| compound | system | method | remark | result |
|---|---|---|---|---|
| amorphous HfO2 with 6.7 OH per 100 Å² of surface | H2O adsorbed on a full inhibitor layer of butyltrihydroxysilane (bound by Si(nBu)(OH)3 + OH* → SiC4H11O3* + H2O; 4.2 per nm²), 1.19 nm² cell | transition-state theory on rev-vdW-DF2//r²SCAN+rVV10 | r2SCAN+rVV10 missed its lab check on layers' densities and losses; one patch of a glass that a learned potential made; the reference surface relaxed to a lower form | E_a(molecular desorption, 250 °C) in the Arrhenius rate law 0.69 eV; decadic logarithm of the molecular desorption rate constant in s⁻¹ at 150 °C 8.1; decadic logarithm of the molecular desorption rate constant in s⁻¹ at 250 °C 9.7; decadic logarithm of the molecular desorption rate constant in s⁻¹ at 350 °C 10.8; decadic logarithm of the molecular desorption rate constant in s⁻¹ at 450 °C 11.5 |
| clean W(110) surface | H2O adsorbed on a full inhibitor layer of (dimethylamino)dimethyl(octyl)silane (bound by SiMe2(nOct)(NMe2) → SiC11H26N* + CH3*; 1.3 per nm²), 1.48 nm² cell | rev-vdW-DF2//r²SCAN+rVV10 | r2SCAN+rVV10 missed its lab check on layers' densities and losses | adsorption energy for molecular (undissociated) adsorption, negative if favourable -0.20 eV |
| clean TiN(100) surface | tricarbonyl(trimethylenemethane)ruthenium adsorbed on a full inhibitor layer of p-toluidine (bound by toluidine → C7H8N* + ½ H2; 5.6 per nm²), 1.78 nm² cell, gas at 10 Pa | transition-state theory on rev-vdW-DF2//r²SCAN+rVV10 | not checked against measurements; its electronic state is in doubt; with estimated vibrations | log10 θ_eq of the intact molecule at 250 °C, neglecting reactions -11.5 |
| amorphous SiO2 with 4.1 OH per 100 Å² of surface | MoCl5 adsorbed on a full inhibitor layer of (dimethylamino)dimethyl(octyl)silane (bound by SiMe2(nOct)(NMe2) + H* → SiC10H23* + C2H7N; 2.8 per nm²), less one molecule per cell,, 1.45 nm² cell | HSE06-D3(BJ)//r²SCAN+rVV10 | not checked against measurements; a better pose may have been missed; one patch of a glass that a learned potential made; the reference layer relaxed to a lower form; the slab has a lower form | adsorption energy for molecular (undissociated) adsorption, negative if favourable -0.75 eV |
| clean Cu(110) surface | reaction [C4H9S]* + MoCl5 → Cl* + [C4H9S]MoCl4 at a full inhibitor layer of butanethiol (bound by BuSH → C4H9S* + ½ H2; 5.6 per nm²), less one molecule per cell,, 1.08 nm² cell, gas at 10 Pa | transition-state theory on r²SCAN+rVV10 | not checked against measurements; from a constrained structure, not a true saddle; the adsorbed precursor is ionized, so this holds only at about one per cell; the top may be a constrained point on the way into the layer; with estimated vibrations | log₁₀ of the net reaction rate per surface site (s⁻¹) at 250 °C, side reactions ignored -8.4; log₁₀ of the net reaction rate per surface site (s⁻¹) at 400 °C, side reactions ignored -2.2; log₁₀ of the net reaction rate per surface site (s⁻¹) at 550 °C, side reactions ignored 1.7 |
| (0001) face of ruthenium with atomic oxygen adsorbed in one of every four hcp hollows (2×2 periodicity) | tetrakis(dimethylamido)hafnium adsorbed on a full inhibitor layer of aniline (bound by aniline → C6H6N* + ½ H2; 4.0 per nm²), 1.76 nm² cell | transition-state theory on r²SCAN+rVV10 | not checked against measurements; with estimated vibrations | decadic logarithm of the molecular desorption rate constant in s⁻¹ at 150 °C 11.9 |